Computed values

compound, symmetry, case, theory, remark, electron affinity [eV]
ZrNbNO3 (100), "P2_1, monoclinic", film thickness 14.9 Å, HSE06 hybrid DFT, -, 3.93
SrScCuSeTe2 (110), "Cmcm, orthorhombic", film thickness 11.9 Å, rev-vdW-DF2, -, 4.02
Mg5STe4, I-4m2, "(100) surface, 9.0 Å film", DFT (PBEsol), "doubtful: the cells may differ in a second way, such as a distortion that only some of them made, so their differences needn't come from the stated change", 3.42
FrCuAs (010), "C2/m, monoclinic", film thickness 6.2 Å, r2SCAN+D3(BJ)-ATM+SOC, -, 2.94
InGaNAs, R3m, "(11-20) surface, 9.3 Å film", r2SCAN meta-GGA, -, 4.57
Li5CuO4 (100), "P-1, triclinic", film thickness 6.6 Å, r2SCAN meta-GGA, -, 2.87
MgCuInTe3 (010), "Cm, monoclinic", film thickness 4.4 Å, DFT-LDA, -, 3.88
SrGe2I6, -, "neutral I vacancy defect (VI) (next to 3 Ge) in a sheet, supercell size: 27 atoms", GAM, -, 4.17
GaAl2As3 (100), "Pmn2_1, orthorhombic", film thickness 10.0 Å, r2SCAN+SOC, -, 4.35
TiSnSe4, "P2/c, monoclinic", "ultrathin sheet, thickness 1 layer", r2SCAN meta-GGA, -, 5.46
SrS2O6, -, "Cl substituting for S in a sheet, 12.5% Cl", WC, -, 4.79
Ag2CdSiS3Se, Cm, "(010) surface, 7.8 Å film", HISS+SOC, -, 4.04
FrCrSe2, -, "thin film exposing the (11-20) face, ca. 8 Å thick, in the ordered crystal's own setting", DFT (PBEsol), -, 2.83
CsRbZn2P2, P-3m1, "(11-20) surface, 4.1 Å film", HLE16, -, 1.48
Pt2S3Se, -, ultrathin sheet, HLE17, -, 5.87
UB2O6, -, "Zn on the B site in a sheet, 1 of 6 replaced", r2SCAN meta-GGA, doubtful, 7.74
Pb5S3Se2 (110), "C2/m, monoclinic", film thickness 8.0 Å, DFT-LDA, -, 3.96
Rb3RhH6 (110), "Fm-3m, cubic", film thickness 12.2 Å, optB86b-vdW, -, 2.07
YAlSi (110), "I4_1md, tetragonal", film thickness 4.3 Å, DFT-LDA, -, 4.01
BiSO3F (010), "P2_1/m, monoclinic", film thickness 3.5 Å, DFT (PBEsol), -, 4.15
In2GaAlSe6, C2/c, "(001) surface, 5.3 Å film", HISS, -, 3.71
MgHgTe2 (110), "I-42d, tetragonal", film thickness 9.1 Å, DFT (PBEsol), -, 3.92
In2AsSb (110), "I-42d, tetragonal", film thickness 13.4 Å, MS-B86bl, -, 4.00
IrF4, Fdd2, "(100) surface, 7.0 Å film", DFT (PBEsol), -, 7.27